Computed values

Compound	Symmetry	Theory	ΔHf [eV atom⁻¹]
trigonal RbMgScCl6	P-31c, trigonal	r2SCAN+rVV10	-2.39
AgCu(NH3)4(SCN)3	C2/m	r2SCAN+rVV10	-0.18
SrCaAgAu	Amm2	r2SCAN	-0.56
monoclinic La4SbPTe2	P2/m, monoclinic	r2SCAN+rVV10	-1.80